* NiInGe [Pbcm]: r²SCAN E_f -0.1 eV/atom
* orthorhombic TiNiYS5 [No. 55]: r²SCAN+rVV10 net spin moment 0.0 μ_B/atom
* orthorhombic OsTh2S [No. 63]: r²SCAN cell volume per atom 24 Å^3/atom
* orthorhombic VSBr(013) slab [No. 59]: r²SCAN+rVV10 surface energy γ 0.2 J/m2
* hexagonal MoTl2O6 [No. 193]: r²SCAN crystallographic density Dx 8.62 g/cc, signed distance to the hull of all other phases (positive above) 246 meV atom⁻¹, E_coh 4.10 eV/atom
* rhombohedral CrFeS3 [No. 161]: HSE06 computed band gap 1.4 eV
* CrAsS [Pmn21]: r²SCAN cell volume per atom 18 Å^3/atom
* tetragonal InNiPt2 [No. 139]: r²SCAN E_f -0.4 eV/atom